Computed values

PET-OMat-S (machine-learned potential) run on Ba3Ag7In2 [No. 166] finished: volume = 27 Å³/atom
DFT (r2SCAN) run on Li3BaTa4O12 [No. 204], neutral V(Li), supercell size: 40 atoms finished: mean outward shift of the defect site's first shell of neighbours = 0.132 Å, largest shift of a host atom = 0.133 Å